{"compound": "NbZr₂HfN₄", "space_group": "No. 160", "method": "GGA-PBEsol", "elastic constant C33 [GPa]": 443.7, "elastic constant C44 [GPa]": 213.0, "Poisson's ratio (Hill average)": 0.261, "longitudinal speed of sound in a polycrystal [km/s]": 7.351, "transverse speed of sound in a polycrystal [km/s]": 4.181, "elastic Debye temperature [K]": 615.6}
{"compound": "BeSe", "space_group": "No. 164", "method": "r2SCAN+D3(BJ)", "elastic constant C33 [GPa]": 36.50, "elastic constant C44 [GPa]": 5.97, "Poisson's ratio (Hill average)": 0.256}
{"compound": "Ti2TaZn6", "space_group": "P6/mmm", "method": "GGA-PBEsol", "elastic constant C33 [GPa]": 213.6, "elastic constant C44 [GPa]": 87.57, "Poisson's ratio (Hill average)": 0.235, "longitudinal speed of sound in a polycrystal [km/s]": 5.434, "transverse speed of sound in a polycrystal [km/s]": 3.198, "elastic Debye temperature [K]": 430.9}
{"compound": "Au₅Y₄La", "space_group": "No. 123", "method": "GGA-PBEsol", "elastic constant C33 [GPa]": 129.8, "elastic constant C44 [GPa]": 31.96, "Poisson's ratio (Hill average)": 0.343, "longitudinal speed of sound in a polycrystal [km/s]": 3.550, "transverse speed of sound in a polycrystal [km/s]": 1.737, "elastic Debye temperature [K]": 204.3}
{"compound": "ZnIr2Sn2", "space_group": "P-3m1", "method": "GGA-PBEsol", "elastic constant C33 [GPa]": 273.2, "elastic constant C44 [GPa]": 64.30, "Poisson's ratio (Hill average)": 0.343, "longitudinal speed of sound in a polycrystal [km/s]": 4.277, "transverse speed of sound in a polycrystal [km/s]": 2.094, "elastic Debye temperature [K]": 267.6}
{"compound": "TiTa2NbMo4", "space_group": "R-3m", "method": "GGA-PBEsol", "elastic constant C33 [GPa]": 295.3, "elastic constant C44 [GPa]": 76.96, "Poisson's ratio (Hill average)": 0.375, "longitudinal speed of sound in a polycrystal [km/s]": 5.199, "transverse speed of sound in a polycrystal [km/s]": 2.328, "elastic Debye temperature [K]": 309.9}
{"compound": "MoHf₂Si₂", "space_group": "No. 127", "method": "r²SCAN", "elastic constant C33 [GPa]": 276.5, "elastic constant C44 [GPa]": 147.2, "Poisson's ratio (Hill average)": 0.233, "longitudinal speed of sound in a polycrystal [km/s]": 5.784, "transverse speed of sound in a polycrystal [km/s]": 3.414, "elastic Debye temperature [K]": 441.5}
{"compound": "Mg4Rh2Ag3", "space_group": "P-3m1", "method": "GGA-PBEsol", "elastic constant C33 [GPa]": 181.3, "elastic constant C44 [GPa]": 36.34, "Poisson's ratio (Hill average)": 0.325, "longitudinal speed of sound in a polycrystal [km/s]": 4.606, "transverse speed of sound in a polycrystal [km/s]": 2.344, "elastic Debye temperature [K]": 310.1}
{"compound": "GaZnAu₄Sc₂", "space_group": "No. 166", "method": "GGA-PBEsol", "elastic constant C33 [GPa]": 170.8, "elastic constant C44 [GPa]": 14.23, "Poisson's ratio (Hill average)": 0.433, "longitudinal speed of sound in a polycrystal [km/s]": 3.491, "transverse speed of sound in a polycrystal [km/s]": 1.203, "elastic Debye temperature [K]": 157.9}
{"compound": "AgBGeO₄", "space_group": "No. 82", "method": "GGA-PBEsol", "elastic constant C33 [GPa]": 152.5, "elastic constant C44 [GPa]": 35.87, "Poisson's ratio (Hill average)": 0.359, "longitudinal speed of sound in a polycrystal [km/s]": 5.856, "transverse speed of sound in a polycrystal [km/s]": 2.749, "elastic Debye temperature [K]": 404.1}
{"compound": "MgBeSnPbP4", "space_group": "I-4", "method": "GGA-PBEsol", "elastic constant C33 [GPa]": 103.7, "elastic constant C44 [GPa]": 42.03, "highest zone-centre vibration of the computed cell [cm⁻¹]": 539.4, "energy of mixing from MgBeSn2P4 and MgBePb2P4 in the I-4 structure [meV/atom]": 6.130, "Poisson's ratio (Hill average)": 0.286, "longitudinal speed of sound in a polycrystal [km/s]": 4.930}
{"compound": "K2LiScCl6", "space_group": "I4/m", "method": "GGA-PBEsol", "elastic constant C33 [GPa]": 41.07, "elastic constant C44 [GPa]": 12.02, "Poisson's ratio (Hill average)": 0.299, "longitudinal speed of sound in a polycrystal [km/s]": 4.188, "transverse speed of sound in a polycrystal [km/s]": 2.243, "elastic Debye temperature [K]": 258.2}
{"compound": "In5NAs3Sb", "space_group": "R3m", "method": "GGA-PBEsol", "elastic constant C33 [GPa]": 110.8, "elastic constant C44 [GPa]": 20.65, "Poisson's ratio (Hill average)": 0.332, "Vickers hardness (empirical estimate) [GPa]": 3.241, "longitudinal speed of sound in a polycrystal [km/s]": 3.827, "transverse speed of sound in a polycrystal [km/s]": 1.918}
{"compound": "NiCuTi₄", "space_group": "No. 123", "method": "GGA-PBEsol", "elastic constant C33 [GPa]": 174.6, "elastic constant C44 [GPa]": 89.75, "Poisson's ratio (Hill average)": 0.312, "longitudinal speed of sound in a polycrystal [km/s]": 6.167, "transverse speed of sound in a polycrystal [km/s]": 3.227, "elastic Debye temperature [K]": 440.7}
{"compound": "Ga₂Rh₂Sr", "space_group": "No. 139", "method": "GGA-PBEsol", "elastic constant C33 [GPa]": 112.6, "elastic constant C44 [GPa]": 37.82, "Poisson's ratio (Hill average)": 0.296, "longitudinal speed of sound in a polycrystal [km/s]": 4.298, "transverse speed of sound in a polycrystal [km/s]": 2.311, "elastic Debye temperature [K]": 289.0}
{"compound": "Zr₂Si", "space_group": "No. 189", "method": "GGA-PBEsol", "elastic constant C33 [GPa]": 189.5, "elastic constant C44 [GPa]": 83.43, "Poisson's ratio (Hill average)": 0.272, "longitudinal speed of sound in a polycrystal [km/s]": 6.147, "transverse speed of sound in a polycrystal [km/s]": 3.439, "elastic Debye temperature [K]": 425.1}
{"compound": "Rh₂LaP₂", "space_group": "No. 139", "method": "GGA-PBEsol", "elastic constant C33 [GPa]": 283.6, "elastic constant C44 [GPa]": 86.65, "Poisson's ratio (Hill average)": 0.299, "longitudinal speed of sound in a polycrystal [km/s]": 5.828, "transverse speed of sound in a polycrystal [km/s]": 3.120, "elastic Debye temperature [K]": 407.3}
{"compound": "Co₄Fe₂CGe₂", "space_group": "No. 139", "method": "GGA-PBEsol", "elastic constant C33 [GPa]": 434.7, "elastic constant C44 [GPa]": 144.7, "Poisson's ratio (Hill average)": 0.280, "longitudinal speed of sound in a polycrystal [km/s]": 6.938, "transverse speed of sound in a polycrystal [km/s]": 3.837, "elastic Debye temperature [K]": 586.5}
{"compound": "Al₄NiRh₂", "space_group": "No. 166", "method": "GGA-PBEsol", "elastic constant C33 [GPa]": 254.8, "elastic constant C44 [GPa]": 74.26, "Poisson's ratio (Hill average)": 0.292, "longitudinal speed of sound in a polycrystal [km/s]": 6.559, "transverse speed of sound in a polycrystal [km/s]": 3.557, "elastic Debye temperature [K]": 489.2}
{"compound": "BiSc₂La₂Sb", "space_group": "No. 107", "method": "r²SCAN", "elastic constant C33 [GPa]": 119.2, "elastic constant C44 [GPa]": 26.95, "Poisson's ratio (Hill average)": 0.277, "longitudinal speed of sound in a polycrystal [km/s]": 4.039, "transverse speed of sound in a polycrystal [km/s]": 2.241, "elastic Debye temperature [K]": 240.6}
{"compound": "GaIn₄Pt", "space_group": "No. 123", "method": "r²SCAN", "elastic constant C33 [GPa]": 89.83, "elastic constant C44 [GPa]": 27.89, "Poisson's ratio (Hill average)": 0.350, "longitudinal speed of sound in a polycrystal [km/s]": 3.392, "transverse speed of sound in a polycrystal [km/s]": 1.628, "elastic Debye temperature [K]": 191.4}
{"compound": "Sn₂Ca", "space_group": "No. 166", "method": "GGA-PBEsol", "elastic constant C33 [GPa]": 51.98, "elastic constant C44 [GPa]": 29.90, "Poisson's ratio (Hill average)": 0.269}
{"compound": "Al₃Sc₅", "space_group": "No. 139", "method": "GGA-PBEsol", "elastic constant C33 [GPa]": 90.58, "elastic constant C44 [GPa]": 66.01, "Poisson's ratio (Hill average)": 0.259, "longitudinal speed of sound in a polycrystal [km/s]": 6.355, "transverse speed of sound in a polycrystal [km/s]": 3.625, "elastic Debye temperature [K]": 441.9}
{"compound": "AuPdPt₄", "space_group": "No. 123", "method": "GGA-PBEsol", "elastic constant C33 [GPa]": 302.5, "elastic constant C44 [GPa]": 71.14, "Poisson's ratio (Hill average)": 0.389, "longitudinal speed of sound in a polycrystal [km/s]": 4.116, "transverse speed of sound in a polycrystal [km/s]": 1.756, "elastic Debye temperature [K]": 238.4}
{"compound": "Al₃WHf₂", "space_group": "No. 166", "method": "HISS", "elastic constant C33 [GPa]": 310.0, "elastic constant C44 [GPa]": 131.7, "Poisson's ratio (Hill average)": 0.212, "longitudinal speed of sound in a polycrystal [km/s]": 5.628, "transverse speed of sound in a polycrystal [km/s]": 3.401, "elastic Debye temperature [K]": 432.3}
{"compound": "xenotime-type ScAsO₄", "method": "GGA-PBEsol", "elastic constant C33 [GPa]": 360.7, "elastic constant C44 [GPa]": 82.29, "Poisson's ratio (Hill average)": 0.300, "longitudinal speed of sound in a polycrystal [km/s]": 7.582, "transverse speed of sound in a polycrystal [km/s]": 4.051, "elastic Debye temperature [K]": 594.4}
{"compound": "GaIn₂Zr₃", "space_group": "No. 123", "method": "r²SCAN", "elastic constant C33 [GPa]": 160.9, "elastic constant C44 [GPa]": 83.59, "Poisson's ratio (Hill average)": 0.276, "longitudinal speed of sound in a polycrystal [km/s]": 4.824, "transverse speed of sound in a polycrystal [km/s]": 2.683, "elastic Debye temperature [K]": 323.2}
{"compound": "MoTaN₂", "space_group": "No. 187", "method": "GGA-PBEsol", "elastic constant C33 [GPa]": 831.6, "elastic constant C44 [GPa]": 290.2, "Poisson's ratio (Hill average)": 0.231, "longitudinal speed of sound in a polycrystal [km/s]": 7.418, "transverse speed of sound in a polycrystal [km/s]": 4.388, "elastic Debye temperature [K]": 667.4}
{"compound": "In₄CoPd", "space_group": "No. 123", "method": "GGA-PBEsol", "elastic constant C33 [GPa]": 140.0, "elastic constant C44 [GPa]": 33.20, "Poisson's ratio (Hill average)": 0.343, "longitudinal speed of sound in a polycrystal [km/s]": 4.059, "transverse speed of sound in a polycrystal [km/s]": 1.984, "elastic Debye temperature [K]": 243.7}
{"compound": "Co₂WTi₃", "space_group": "No. 123", "method": "GGA-PBEsol", "elastic constant C33 [GPa]": 312.6, "elastic constant C44 [GPa]": 60.92, "Poisson's ratio (Hill average)": 0.364, "longitudinal speed of sound in a polycrystal [km/s]": 5.506, "transverse speed of sound in a polycrystal [km/s]": 2.549, "elastic Debye temperature [K]": 357.6}
{"compound": "Zn₆Mg₆Ca", "space_group": "No. 191", "method": "GGA-PBEsol", "elastic constant C33 [GPa]": 118.7, "elastic constant C44 [GPa]": 32.68, "Poisson's ratio (Hill average)": 0.230, "longitudinal speed of sound in a polycrystal [km/s]": 5.013, "transverse speed of sound in a polycrystal [km/s]": 2.969, "elastic Debye temperature [K]": 370.8}
{"compound": "Al₃NiPt₂Hf₃", "space_group": "No. 189", "method": "r²SCAN", "elastic constant C33 [GPa]": 225.8, "elastic constant C44 [GPa]": 112.0, "Poisson's ratio (Hill average)": 0.284, "longitudinal speed of sound in a polycrystal [km/s]": 4.921, "transverse speed of sound in a polycrystal [km/s]": 2.703, "elastic Debye temperature [K]": 350.6}